DFT results

Q: What does r²SCAN give for tetragonal Hf4 Rh5 Sc1 [No. 123]?
A: The reflectance at 450 nm is 30 %, the reflectance at 550 nm is 31 %, the reflectance at 633 nm is 52 % and the reflectance at 650 nm is 55 %.

Task: estimate the r2SCAN+U result for monoclinic Cr1 In3 O6 [No. 14].
Answer: E_f -1.97 eV atom⁻¹

Q: What does r²SCAN give for monoclinic Ca2 N2 O11 Ti6 [No. 8]?
A: The stiffness coefficient c11 is 150 GPa, the stiffness coefficient c12 is 108 GPa, the stiffness coefficient c13 is 72.0 GPa, the stiffness coefficient c22 is 312 GPa, the stiffness coefficient c23 is 95.1 GPa and the stiffness coefficient c33 is 276 GPa.

Q: What does r²SCAN give for monoclinic Au2 Cu6 Ge1 [No. 10]?
A: The E_f is 0.06 eV atom⁻¹.

Task: estimate the r²SCAN result for cubic Ag4 O19 Ru6 [No. 197].
Answer: orbital-resolved DOS at EF for Ag 4d (eV⁻¹ per Ag atom) 0.70, orbital-resolved DOS at EF for Ru 4d (eV⁻¹ per Ru atom) 0.53 and orbital-resolved DOS at EF for O 2p (eV⁻¹ per O atom) 0.33

Task: estimate the r²SCAN result for CaMgPtGa [C2/m].
Answer: Pt 5d orbital occupancy per atom 9.3, Pt 5d-band center vs. EF (occupied states) -3.49 eV, Ga 4s orbital occupancy per atom 1.4, Ga 4s-band center vs. EF (occupied states) -6.25 eV, Ga 4p orbital occupancy per atom 2.5 and Ga 4p-band center vs. EF (occupied states) -2.90 eV

Task: estimate the r²SCAN result for triclinic As2 Ca2 O7 [No. 2].
Answer: effective mass of electrons at an angle of 15° to the normal of the (100) plane 0.44 m₀, me* at 6° from c 0.50 m₀ and electron effective mass at 15° from the b axis 0.57 m₀

Task: estimate the r2SCAN+rVV10 result for RbPbVS4 [P21/m].
Answer: Rb 4p orbital occupancy per atom 6.0, Rb 4p-band center vs. VBM (occupied states) -9.83 eV, Pb 6s orbital occupancy per atom 1.9, Pb 6s-band center vs. VBM (occupied states) -6.40 eV, Pb 6p orbital occupancy per atom 1.4 and V 3d orbital occupancy per atom 3.7

Q: What does r²SCAN give for Ba3Lu2O5Te [P4/mmm]?
A: The ΔE(VB1–VB2) is 0.00 eV.

Task: estimate the r2SCAN+rVV10 result for monoclinic Bi1 Cd1 Sb1 [No. 12].
Answer: interband imaginary permittivity ε″ at 3 eV 7.8 and interband imaginary permittivity ε″ at 5 eV 4.1

Task: estimate the r2SCAN+U result for trigonal Fe1 Ge2 O9 Sr3 [No. 164].
Answer: μ0M 0.28 T and spin polarisation at the Fermi level 10 %

Task: estimate the r2SCAN+rVV10 result for tetragonal Sb1 Te1 Th1 [No. 129].
Answer: interband imaginary permittivity ε″ at 0.5 eV 10, interband imaginary permittivity ε″ at 0.75 eV 7.4, interband imaginary permittivity ε″ at 1 eV 7.9, interband imaginary permittivity ε″ at 1.25 eV 6.9, interband imaginary permittivity ε″ at 1.5 eV 5.8 and interband imaginary permittivity ε″ at 2 eV 5.7

Q: What does r²SCAN give for monoclinic C2 Fe5 [No. 15]?
A: The magnetic moment is 1.62 Bohr magnetons per atom.

Q: What does r2SCAN+rVV10 give for orthorhombic Br1 F1 [No. 19]?
A: The effective electron mass in the b direction is 2.7 m₀, the effective mass of electrons along the crystallographic a axis is 2.8 m₀ and the me* along c is 10 m₀.

Task: estimate the r²SCAN result for orthorhombic Ag4 Al3 Sr2 [No. 69].
Answer: interband imaginary permittivity ε″ at 3 eV 8.0 and interband imaginary permittivity ε″ at 5 eV 4.3

Task: estimate the r²SCAN result for Rb2PrGdO4 [P-3m1] (remark: 4f levels left out).
Answer: calculated Eg^dir 3.85 eV